Calculated properties

α-Si3N4 (P31c, #159) / PBEsol / incompressibility 227 GPa; vs expt.: bulk modulus 248 GPa (α, polycrystal)
SnGeSi (P3m1, #156) / r2SCAN / atomic volume 26 Å³/atom